First-principles data

When the reaction Ir(EtCp)(chd)* + H* → Ir(chd)* + EtCpH* on Ir(100) (EtCpH: 1-ethylcyclopentadiene, chd: 1,3-cyclohexadiene) is calculated with optB88-vdW//rev-vdW-DF2 (remark: the same calculation in rev-vdW-DF2 missed its lab check; an adsorbed state has a lower form, perhaps behind a barrier; only an estimate, as no saddle converged), the reaction barrier referenced to the separately adsorbed reactants is 0.25 eV.
We ran r²SCAN on cadmium telluride (space group F4̄3m) (biaxial tension, εxx = εyy, σzz = 0, z ⊥ (100)) (remark: past the first instability in r2SCAN) and found that its smallest elastic wave modulus when biaxially strained by 20% is 4.2 GPa, its smallest elastic wave modulus when biaxially strained by 22% is 2.9 GPa and its smallest elastic wave modulus when biaxially strained by 24% is 1.5 GPa.
When interstitial C near the interface between nitrided SiO₂ and the polar faces of 4H-SiC (5.9 Å into the 4H-SiC from interface 1, the Si face, (0001), of 4H-SiC against nitrided SiO2, bonded to 1 C + 2 Si at charge +2, bonded to 1 C + 3 Si at charge -2, Fermi level at the VBM of 4H-SiC, against graphite) is calculated with HSE (remark: one site in one model; not checked against measurements), the formation energy of the +2 charge state is 4.00 eV, the formation energy of the +1 charge state is 4.93 eV and the formation energy of the 0 charge state is 6.56 eV.
When a Ga atom (bonded to 3 N at 1.96 to 2.00 Å; 0.0 Å from the defect's centre; 0.7 Å into the GaN from the interface at the Ga face (0001) of GaN) at a Ga dangling bond (backed by three N) (charge 0; spin moment 1 μB; 0.7 Å into the GaN from the interface at the Ga face (0001) of GaN) in a stack of SiO₂/GaN stack with interfaces on the polar GaN faces is calculated with PBEsol ΔSCF on HSE06 geometries (remark: atoms' shifts narrowly missed their lab check; one small model of the interface; the mean of any spin-split line), the Ga 2p core-level shift relative to the same atom in the defect-free structure is 0.12 eV.
When the homogeneous gas reaction in which SiHCl₃ and GeH₄ swap ligands to yield SiH₂Cl₂ and GeH₃Cl is calculated with transition-state theory with Eckart tunneling on r2SCAN-D4//ωB97X-D3(BJ) (remark: not checked against measurements), the base-10 logarithm of the limiting high-pressure rate constant k∞ in cm³ molecule⁻¹ s⁻¹ at 100 °C is -39.7, the base-10 logarithm of the limiting high-pressure rate constant k∞ in cm³ molecule⁻¹ s⁻¹ at 200 °C is -34.0, the base-10 logarithm of the limiting high-pressure rate constant k∞ in cm³ molecule⁻¹ s⁻¹ at 300 °C is -30.3 and the base-10 logarithm of the limiting high-pressure rate constant k∞ in cm³ molecule⁻¹ s⁻¹ at 400 °C is -27.7.
When the gas-phase protolysis Ta((CH3)3CN)(N(CH3)2)3 + CH3OH → Ta((CH3)3CN)(N(CH3)2)2(CH3O) + HN(CH3)2 is calculated with ωB97X-D3(BJ), the distance between the newly bonded Ta and O atoms in the first product is 1.92 angstrom, the Ta–O Mayer bond order in the first product (new bond) is 1.03, the Hirshfeld charge q(Ta) in the first product is 0.70 e, the H–N internuclear separation for the new bond in the second-listed product is 1.01 angstrom and the Mayer bond order (MBO) of the newly formed H–N bond in the second product is 0.98.
When a Ga atom (bonded to 5 O; 2.34 Å from the defect) at interstitial H (charge -1; as a hydroxyl; nearest metals Ga at 2.3 Å, In at 2.5 Å, In at 2.5 Å, In at 2.8 Å and Ga at 3.1 Å) in amorphous indium-gallium oxide (1:2 In:Ga) is calculated with r²SCAN (remark: not checked against measurements; a learned potential made the glass; metals trap two of the electrons, and in HSE06 such forms are almost never as stable as charge +1; includes a lasting rearrangement of the glass; without the cell's charged background, about 0.2 eV higher per unit of positive charge; with the core hole its sign may differ), the initial-state Ga 1s binding energy relative to the average for gallium in the defect-free film is 0.07 eV and the change in the atom's initial-state Ga 1s binding energy on introducing the defect is 0.35 eV.
We ran r2SCAN with HSE06 band edges on As on the O site in Aurivillius-phase strontium bismuth tantalate (space group Cmc2₁) (Wyckoff 8b site with 1 Ta neighbours, mean distance 1.89 Å, under the most favourable growth conditions, Δμ_As = -0.01 eV and Δμ_O = -2.22 eV relative to the elemental phases) (remark: not checked against measurements) and found that its charge-state +6 formation energy (EF at the VB maximum) is -11.96 eV, its charge-state +5 formation energy (EF at the VB maximum) is -10.07 eV, its charge-state +3 formation energy (EF at the VB maximum) is -4.77 eV, its charge-state +1 formation energy (EF at the VB maximum) is 1.20 eV, its charge-state 0 formation energy (EF at the VB maximum) is 3.82 eV and its charge-state -1 formation energy (EF at the VB maximum) is 6.07 eV.
When a Ga interstitial in tantalum diboride (space group P6/mmm) is calculated with PBEsol on r2SCAN geometries (remark: not checked against measurements; it pushes an atom of B off its site), the heat of solution of Ga from bulk gallium is 8.61 eV.
We ran r2SCAN ΔSCF on an In atom (with a share of the trapped electrons; neighbours O at 2.07, 2.14, 2.15 and 2.15 Å; nearest metal In at 2.95 Å; 4.33 Å from the defect) at interstitial H (charge -1; as a hydroxyl; nearest metals In at 2.4 Å, In at 2.5 Å, In at 2.7 Å, In at 2.9 Å and Ga at 3.2 Å) in amorphous In-Ga-Zn oxide (In:Ga:Zn = 10:1:1) (remark: not checked against measurements; a learned potential made the glass; it may ionize in a larger cell; metals trap two of the electrons, and in HSE06 such forms are almost never as stable as charge +1; includes a lasting rearrangement of the glass; without the cell's charged background, about 0.2 eV higher per unit of positive charge) and found that its In 3d BE shift vs. mean In BE of the defect-free film is 0.00 eV.
We ran PBEsol at r2SCAN's lattice on N on the As site paired with an As vacancy in gallium arsenide (charge +1, C1 symmetry, local vibrational mode: the highest of 3, mainly a stretch of Ga-N) (remark: the cell may be too small) and found that its ω_harm (64-site cell, 1 k-point) is 514 cm⁻¹.
We ran r2SCAN+rVV10//rev-vdW-DF2 on atomic H adsorbed on Si-terminated tetragonal WSi₂(112) precovered with 4.8 CH per nm² (slab cell with a surface area of 1.24 nm²) (remark: the same calculation in rev-vdW-DF2 missed its lab check on clean surfaces; the surface itself rearranges) and found that its formation energy w.r.t. H₂ gas is -0.81 eV and its coverage-induced change in adsorption energy from the clean surface (positive if weaker) is -0.12 eV.
We ran HSE on Re on Al's site in α-Al2O3 (space group R-3c) (charge -1, spin 1/2, about C1 symmetry, nucleus: Al with 6 O at 1.81 to 2.00 Å, 3.28 Å from the atom with the most spin) (remark: the isotropic part lacks core polarization) and found that its smallest-magnitude principal value of the ²⁷Al hyperfine tensor is 8.67 MHz, its aluminum-27 A-tensor principal value ranked second by magnitude is 9.29 MHz and its largest-magnitude principal value of the ²⁷Al hyperfine tensor is 11.3 MHz.
We ran RPBE ΔSCF on r2SCAN+rVV10 geometries on a surface Ta atom (bonded to 10 Ta, and to F of the adsorbate; 0.1 Å above the adsorbate-free surface's top heavy atom; one of 5 alike) beside reacted SF6 (split into FS (on Ta) and 5 × F (on Ta)) on bare Ta(110) (coverage 0.81 per nm²) (remark: its lab check passed, but had no case like this; other products may be lower) and found that its Ta 4f7/2 core-level binding energy relative to EF (calibrated against one experimental peak) is 22.21 eV and its ΔEB(Ta 4f7/2) relative to the substrate line is 0.65 eV.
We ran rev-vdW-DF2 on NiCl₂/I-covered δ-Ni₂Si(100) (b < a < c, Ni-terminated, 5.7 I/nm²) (slab cell with a surface area of 1.05 nm²) (remark: it may split as it lands) and found that its shortest Ni-Si distance (adsorbate Ni, surface Si) is 2.33 angstrom, its minimum Ni-Ni bond length between adsorbate and surface is 2.56 angstrom, its shortest Cl-Ni distance (adsorbate Cl, surface Ni) is 2.24 angstrom and its internal Ni-Cl bond length of the adsorbate is 2.38 angstrom.
We ran HSE on Ga on the Si site paired with Ga on the Si site in alpha-quartz silica (most stable configuration of each charge state) (remark: the supercell may bias an open shell's anisotropy; not checked against measurements) and found that its strain derivative of the defect formation energy, dE_f/dε, for biaxial tension in the (001) plane, q = -1, EF at the VBM is -82 meV/%, its strain sensitivity of the defect formation energy under [100] uniaxial tensile stress, signed minimum over orientations (q = -1, Fermi level at VBM) is -55 meV/% and its strain coefficient of the formation energy (tension positive) for uniaxial loading along [100] with free lateral relaxation, most positive over orientations, charge -1, Fermi level at EV is -30 meV/%.
When INT2 for Si–Ge bond cleavage in Si(OH)₃-Ge(GeH₃)₃ (SiGe cluster model) by aqueous OH⁻ (3 further explicit waters, etchant at 1 mol/L, associative path; at this point: with the bond broken and a new group on the center) is calculated with B3LYP-D4/C-PCM, the d(Si–Ge) for the bond to the leaving group is 4.291 angstrom.
When the reaction Mo((CH3)3CN)2(N(CH3)2)2* → Mo((CH3)3CN)2(CH3NCH2)(N(CH3)2)* + H* on Mo(110) precovered with 2.3 (CH3)3CN per nm² (slab cell with a surface area of 1.75 nm²) is calculated with optB88-vdW//rev-vdW-DF2 (remark: the same calculation in rev-vdW-DF2 missed its lab check on clean surfaces' barriers), the activation energy from the adsorbed reactant is 0.67 eV.
We ran r2SCAN with semicore states on an O atom (bonded to 3 In at 2.08 to 2.16 Å) in amorphous indium-gallium oxide (3:1 In:Ga) (quenched structure 7, no defects) (remark: such values missed their lab check; a learned potential made the glass) and found that its oxygen-17 quadrupolar coupling C_Q is 4.59 MHz.
We ran r2SCAN+rVV10 on the band of the C-C stretch of CH bonded to two C and Ru (mixed with the bend of CH bonded to two C and Ru; 3 modes per cell) at the reacting site after the step O-H* + Ru(EtCp)(dmpd) → O-Ru(EtCp)* + Hdmpd (dmpd = 2,4-dimethylpentadienyl) on hydroxylated monoclinic HfO2(-111), with 2.3 terminal OH and 2.3 bridging OH per nm² (1.3 nm² cell) (remark: such values missed their lab check in r2SCAN+rVV10; the product may have lower forms) and found that its lowest harmonic frequency in the band is 1374 cm⁻¹ and its upper end of the band's harmonic frequency range is 1409 cm⁻¹.
We ran optB88-vdW on rev-vdW-DF2 geometries on an ordered monolayer of the amine C8H19N (R-NH2 → RNH2*, R = octyl) on pristine (111) facet of Ni (remark: not checked against measurements; a small difference, which magnifies errors; at one density or more, not every molecule is bonded to the surface) and found that its differential reaction energy per molecule from 4.81 to 5.50 molecules/nm² (negative = favorable) is -1.4 eV.
We ran G0W0@ωB97X-D3(BJ)//ωB97X-D3(BJ) on gaseous AlMe2(iPr) (name: isopropyldimethylaluminium) and found that its negative of the energy of occupied level 1 relative to vacuum, counted from the highest, degenerate levels grouped is 9.2 eV.
When a Ga atom (bonded to 4 O; 3.82 Å from the defect) at an O vacancy (charge 0; the missing O was bonded to 3 Ga; nearest metals Ga at 1.5 Å, Ga at 1.5 Å, Ga at 3.4 Å, Ga at 3.7 Å and Ga at 3.7 Å) in amorphous indium-gallium oxide (1:5 In:Ga) is calculated with r²SCAN (remark: such values missed their lab check; a learned potential made the glass; includes a lasting rearrangement of the glass), the ⁷¹Ga QCC (C_Q) is 23.1 MHz and the asymmetry ηQ of the quadrupole coupling tensor is 0.77.
We ran PBEsol on HSE06 geometries on Hf on the Al site paired with Zr on the Al site in aluminum nitride (charge +1, spin 1/2, about C1 symmetry, nucleus: Hf with 4 N at 2.03 to 2.08 Å, part of the defect, 3.05 Å from the atom with the most spin) (remark: hardly checked against measurements for such a metal; the isotropic part lacks core polarization) and found that its isotropic hyperfine coupling constant of ¹⁷⁷Hf is 34.2 MHz and its axial part (A∥ − A_iso)/2 of the ¹⁷⁷Hf hyperfine tensor is 22.3 MHz.
We ran rev-vdW-DF2 on the reaction Cu(P(CH3)3)(Cp)* → Cu(P(CH3)3)* + (Cp)* on Al-terminated θ-CuAl2(001) precovered with 16.4 H per nm² (slab cell with a surface area of 1.83 nm²) (remark: the saddle has no imaginary mode on a rigid slab; the surface itself rearranges; may include a further rebuilding of the surface) and found that its Cu-C separation at the saddle point for the dissociating bond is 2.87 angstrom, its net adsorbate charge at the transition state from Bader analysis is 0.43 e and its ZPE correction to Ea,fwd is -0.08 eV.
When a surface Ti atom (bonded to 4 O, and to 2 F of the adsorbate; 0.8 Å below the adsorbate-free surface's top heavy atom) beside reacted NF3 (split into NO (with O from the slab, with no bond to the surface) and 3 × F (on Ti)) on bare anatase TiO2(101) (coverage 0.86 per nm²) is calculated with r2SCAN on r2SCAN+rVV10 geometries (remark: other products may be lower), the ground-state Bader charge of Ti is 2.35 e and the Bader charge on core-ionised Ti, counting the hole's positive charge is 2.15 e.
When a Zn atom (bonded to 4 O; 3.93 Å from the defect) at an O vacancy (charge +2; the missing O was bonded to 1 In and 2 Zn; nearest metals Zn at 1.9 Å, Zn at 2.2 Å, Zn at 2.6 Å, In at 3.0 Å and In at 3.4 Å) in amorphous oxide with a metal composition of In:Ga:Zn = 1:1:4 is calculated with HSE06 on r2SCAN geometries (remark: such values missed their lab check; a learned potential made the glass), the C_Q (e²qQ/h) of ⁶⁷Zn is -14.3 MHz.
When the gas-phase dissociative ionization e⁻ + Nb(O)H(OiPr)2 → NbO(OiPr)2⁺ + H + 2 e⁻ is calculated with r2SCAN-D4//ωB97X-D3(BJ) (remark: not checked against measurements), the thermodynamic energy threshold E_thr at 0 K is 9.85 eV.
We ran r²SCAN on S on Si's site at the 90° Shockley partial in Si (space group Fd-3m) (Burgers vector 1/6⟨112⟩, line along ⟨110⟩, glide plane (111), core structure: glide set, with the double-period reconstruction, one defect per 15.4 Å of line) and found that its d_min(S–X) in bulk, X = any neighboring atom, charge state +1 is 2.44 angstrom, its Löwdin partial charge of S in the bulk for the +1 charge state is -0.08 e and its Hirshfeld magnetic moment of S in the bulk in charge state +1 is 0.06 Bohr magnetons.
We ran HSE06-D3(BJ)//r2SCAN+rVV10 on the reaction BH2* → BH* + H* (decomposition of an adsorbed fragment; the group's H moves to a surface Ge atom that is three or more bonds from its site, and its B atom bonds to a surface Ge atom that is two bonds from its site) at the two atoms of one dimer (Ge-BH2 and Ge-H) on otherwise clean Ge(001)-2×1, strained by −1.5% in its plane (2.48 nm² cell) (remark: not checked against measurements; a state with two lone dangling bonds may have a lower, spin-polarized form; the surface rearranged as it relaxed) and found that its energy of reaction is 0.58 eV.
When diffusion of H along the Σ3 (111) symmetric tilt grain boundary with a [11̄0] tilt axis in bcc W is calculated with r²SCAN (remark: this method missed its lab check), the hydrogen interstitial migration energy in the [11̄0] direction is 0.68 eV and the hydrogen interstitial migration energy in the [112̄] direction is 0.68 eV.
When the reaction Si-O + H2S → Si-SH + H-O of one molecule with one Si-O bond in amorphous silicon oxycarbide with 9% C and no H (modelled as Si42C10O64) (at the bond with the lowest transition state found) is calculated with r2SCAN+rVV10 (remark: barely checked against measurements; the glass is a bond-switching model; probably about 0.2 eV too low, to judge by coupled cluster on molecules), the activation energy Ea from the lowest-energy pre-reaction state at the bond is 0.94 eV.